Computed values

The reaction O-H* + MoOF4 → O-MoF4(OH)* on amorphous SiO2 with 4.1 OH per nm² (1.45 nm² cell) was studied in r2SCAN+rVV10 (remark: one patch of a glass that a learned potential made; the slab has a lower form), where its H–O separation at the saddle point for the bond that forms equals 1.35 angstrom, its Mo–O separation at the saddle point for the bond that forms equals 1.99 angstrom, its dTS(O–H) of the bond cleaved in the reaction equals 1.09 angstrom and its minimum possible magnitude of the transition state's imaginary frequency equals 111 cm^-1.